Computed values

An O atom (neighbours Ga at 1.85 Å (which has 4 O), Zn at 2.00 Å (4 O), In at 2.06 Å (4 O); 2.88 Å from the defect) at interstitial H (charge -1; as H on metal; nearest metals Zn at 1.7 Å, In at 1.9 Å, Ga at 3.1 Å, Ga at 3.4 Å and Zn at 3.4 Å) in InGaZnO4 in a low-density amorphous state at 5.53 g/cm³ was studied in r2SCAN ΔSCF (remark: not checked against measurements; a learned potential made the glass; usually not the lowest form at this charge; without the cell's charged background, about 0.2 eV higher per unit of positive charge), where its O 1s core-level shift (CLS) from the mean O binding energy in the pristine film equals -0.50 eV. free-standing GaSe monolayer with H at the Se site was studied in HSE06, where its maximum stable charge state equals 1 e and its q_min (stable charge states) equals -1 e. Within optB88-vdW//rev-vdW-DF2, the reaction SiF4* → SiF3* + F* on Si-terminated TaSi2(10-12) (remark: not checked against measurements) is found to have an energy of reaction with all species adsorbed separately of -0.25 eV. (2,4-dimethylpentadienyl)(ethylcyclopentadienyl)ruthenium adsorbed on 4H-SiC(0001), with one OH on each top Si atom (coverage 1.02 per nm², intact) was studied in r2SCAN+rVV10 (remark: an idealized termination), where its net Bader charge of the adsorbate equals 0.02 e and its vacuum energy level shift on adsorption equals -0.34 eV. CH3CHC(C)O on Mo(321) was studied in r2SCAN+rVV10//rev-vdW-DF2 (remark: the same calculation in rev-vdW-DF2 missed its lab check), where its reaction energy to form it from the gases CH4, H2O and H2 equals 2.49 eV. Within PBEsol, TaN (Fm-3m) (in tension along [111], other stresses relaxed) (remark: in r2SCAN the structure is unstable, or nearly so, even before it's strained) is found to have a tensile Cauchy stress σ at a strain of 30% of 70.3 GPa, a tensile Cauchy stress σ at a strain of 32.5% of 77.4 GPa, a tensile Cauchy stress σ at a strain of 35% of 84.0 GPa, a tensile Cauchy stress σ at a strain of 37.5% of 89.9 GPa, a tensile Cauchy stress σ at a strain of 40% of 94.8 GPa and a tensile Cauchy stress σ at a strain of 42.5% of 98.7 GPa. Within a mean-field microkinetic model on optB88-vdW//rev-vdW-DF2 (worse than guessing on published processes), thermal ALD of rhodium films on Rh(111) from RhH(PF3)4, with N2O as the second reactant (doses: 10 Pa for 2 s then 100 Pa for 10 s, with 5 s purges) (remark: this model missed its lab check; no growth of Rh, with solid RhO2 favoured; that may be false, as this functional puts deposition too far uphill; the precursor alone deposits more if its residues can form a compound) is found to have a net number of Rh atoms deposited per unit area per cycle at 400 °C of 0.074 atoms/nm². CH3OH* → CH2OH* + H* on Ir(111) precovered with 13.6 F/nm² (1.03 nm² cell) was studied in RPBE//rev-vdW-DF2, where its forward barrier Ea,fwd, referenced to the adsorbed reactant equals 0.95 eV, its Ea,rev (from separately adsorbed products) equals 0.57 eV and its change in transition-state energy from the clean surface, with both energies relative to the gas equals -0.65 eV. rutile-structured TiO2 with Ti-site Hf substitution (1 in 8 f.u.) ((101) film clamped to the lattice of MoO2, space group P1, the ideal rutile cell's axes) was studied in PBEsol on r2SCAN+rVV10 geometries (remark: not checked against measurements; for one orientation of the dopants), where its mean O Born charge Z* parallel to a equals -2.65 e, its average Born dynamical charge of O along b equals -2.81 e and its avg. O Born effective charge (BEC, cc component) equals -3.63 e. Within r2SCAN-D4//ωB97X-D3(BJ), the gas-phase dissociative electron attachment e⁻ + BMe2(OEt) → BMe2⁻ + OEt (remark: not checked against measurements; a structure keeps a stray imaginary mode) is found to have a thermochemical threshold at 0 K of 5.60 eV. Interstitial H in HfO2 (Pca21) (charge 0, spin 1/2, about C1 symmetry, nucleus: Hf with 7 O at 2.04 to 2.32 Å and 1 H at 2.30 Å, 2.3 Å from the atom with the most spin) was studied in DD-PBE0 on HSE06 geometries (remark: this charge is never the stable one; the electron may be partly the host's own), where its net spin within the atom's Voronoi cell equals 0.080 electrons. the loss of H⁻ from SnH3Cl on gas-phase electron attachment to leave neutral SnH2Cl was studied in CCSD(T)//ωB97X-D3(BJ) (remark: not checked against measurements), where its thermochemical threshold at 0 K equals 2.45 eV. the gas-phase ion-pair formation e⁻ + OiPr → Me2CO⁺ + H⁻ + e⁻ (parent molecule: isopropoxyl radical) was studied in CCSD(T)//ωB97X-D3(BJ) (remark: not checked against measurements), where its thermochemical threshold at 0 K equals 9.38 eV. aqueous-phase oxidation of the Ge-H bond in the GeH(GeH3)2-H cluster model of Ge by the HO2⁻ anion (2 further explicit waters, etchant at 1 mol/L, one-step oxidation) was studied in B3LYP-D4/C-PCM (remark: this method missed its lab check; B3LYP-D4 and ωB97M-V disagree, so the saddle may be misplaced; ωB97M-V's barriers for Ge and SiGe are far above those from measured etch rates), where its free energy rise between the two structures that determine the ωB97M-V barrier (25 °C) equals 109.3 kJ/mol. a near-interface As dangling bond backed by Al, Ga and In (one each) in an Al2O3 on As-terminated In0.5Ga0.5As(001) stack (1.1 Å into the In0.5Ga0.5As from interface 1, the upper As-terminated (001) face of In0.5Ga0.5As against Al2O3, total charge +1, reaction: As-H + H in a bond of the channel → bare As + H2) was studied in r²SCAN (remark: one path at one site in one model; the bonds that change differ from those named; not checked against measurements), where its energy of the reaction's starting state measured from an isolated uncharged dangling bond, H2 in vacuum and a hole at the In0.5Ga0.5As valence-band top equals -0.30 eV, its saddle-point energy referenced to the lone neutral dangling bond, a free H2 molecule and a hole at the In0.5Ga0.5As VBM equals 0.96 eV and its relative energy of the final state (zero = isolated neutral dangling bond + H2 gas + hole at EV of In0.5Ga0.5As) equals -0.02 eV. Within r²SCAN, an O vacancy in a stack of amorphous SiO2 between W(110) electrodes with 1.8 more O per nm² (3.9 Å from the electrode's outer plane at interface 1, in the amorphous SiO2, at a site bonded to 2 Si, 8.8×10¹³ per cm²) (remark: one site in one model) is found to have a Bader electron transfer from the defect to the electrode of 0.00 and a d_min(Si–Si) across the vacancy of 2.38 angstrom. Within optB88-vdW//PBE0-D3(BJ), the gas-phase reaction SiI3OH → SiI2O + HI (remark: the same calculation in ωB97M-V missed its lab check on main-group barriers; the saddle lies below the separated products) is found to have an enthalpy of activation at 298 K for a single step of 190.0 kJ/mol. Ta–O bond cleavage in TaO(OH)2-OTaO(OH)2 (a cluster model of Ta2O5) by NH3 in aqueous solution (3 further explicit waters, etchant at 1 mol/L, a path on which the metal first binds the new group) was studied in r2SCAN-D4/SMD//B3LYP-D4 (remark: this method missed its lab check; includes the metal's uptake of water; the metal may hold too few waters; forms with a further bridge, which can be much lower, were left out), where its ΔG(separated reactants → reactant complex) at 25 °C equals -82.3 kJ/mol, its Gibbs free energy of the first transition state (Ta-N bond formation) relative to the separated reactants at 25 °C equals -21.7 kJ/mol, its ΔG of the intermediate vs. separated reactants (bond intact, new ligand other than H2O on the metal, 25 °C) equals -82.9 kJ/mol, its Gibbs energy of the Ta–O cleavage transition state (TS2) at 25 °C measured from the reactants at infinite separation equals -14.6 kJ/mol and its Gibbs free energy of the product complex relative to the separated reactants at 25 °C equals -49.5 kJ/mol. Within r2SCAN-D4//ωB97X-D3(BJ), electron ionization of gaseous Sb(SiH3)2 with neutral loss of Sb(SiH3) to leave SiH3⁺ and 2 free electrons (remark: not checked against measurements) is found to have a thermochemical threshold at 0 K of 10.59 eV. the dissociation of aqueous [Ni(OH)(H2O)5]²⁺ into [Ni(OH)2(H2O)4]⁺ and H⁺ was studied in PBE0-D3(BJ)/SMD//B3LYP-D4 with 12 explicit outer waters (remark: the same calculation in ωB97M-V/SMD missed its lab check; the method's mean absolute error on like measurements is 2.2 log units; a ligand is largely a radical, so the oxidation state is only formal), where its −log₁₀ Ka (T = 25 °C) equals 3.0. 2H-MoSe2 (P63/mmc) with Nb on 2% of the Mo sites (3.2×10²⁰ cm⁻³) (bulk layered crystal, periodic array of neutral dopants, at the undoped r2SCAN+rVV10 lattice, no spin-orbit coupling) was studied in TASK on r2SCAN+rVV10 geometries (remark: the same calculation in HSE06 missed its lab check), where its calculated ΔEg on doping (host-like band edges) equals -0.027 eV. Within transition-state theory on HSE06-D3(BJ)//r2SCAN+rVV10, the etch step (*Ge)GeF3 + HF(g) + H2O(g) → *GeH + GeF4(g) + H2O(g) (HF breaking the last Ge-Ge back bond, with H2O as the proton's relay; once the site has reacted with 2 HF) on germanium (100) surface in the 2×1 reconstruction with one hydrogen atom at each end of every dimer (1.28 nm² cell) (remark: r2SCAN+rVV10 missed its lab check on barriers) is found to have a log₁₀ of the surface reaction rate constant k (s⁻¹) from the adsorbed state at 25 °C of -28.2, a log₁₀ of the surface reaction rate constant k (s⁻¹) from the adsorbed state at 250 °C of -11.6 and a log₁₀ of the surface reaction rate constant k (s⁻¹) from the adsorbed state at 600 °C of -2.7. zinc blende AlN doped with 4.17% Dy on the cation sites (stress-free, one quasi-random Al46Dy2N48 cell) was studied in LDA (remark: not checked against measurements), where its energy difference from the wurtzite phase, E − E_wurtzite equals 51.5 meV per formula unit. Within r2SCAN with half a core hole, the O atom (of those within 4 Å) whose 1s level changes most at an O vacancy (charge +2) in In-Ga-Zn oxide (amorphous, 5:1:6 metal atomic ratio) (remark: such values missed their lab check; a learned potential made the glass; some sites aren't minima in HSE06; some sites include a lasting rearrangement of the glass) is found to have an arithmetic mean of the oxygen K-edge onsets of 16 sites (defined at 0.25 Mb, 1 eV spectral broadening, energy axis calibrated with the measured ZnO peak) of 531.09 eV, a lowest O K-edge XAS onset energy among 16 sites (at a cross section of 0.25 Mb, broadened by 1 eV, aligned to the experimental ZnO peak) of 530.13 eV, a maximum O K-edge absorption onset over 16 sites (cross-section threshold 0.25 Mb, 1 eV broadening, calibrated to the measured ZnO peak) of 532.08 eV, an O K-edge onset std. dev. (1σ, 16 sites) of 0.50 eV, a site-averaged O K-edge XANES centroid (16 sites, range 528–548 eV, broadening 1 eV, aligned to the experimental ZnO peak) of 538.44 eV and an O K-edge absorption centroid (528–548 eV, 1 eV broadening, calibrated to the measured ZnO peak, minimum over 16 sites) of 537.78 eV.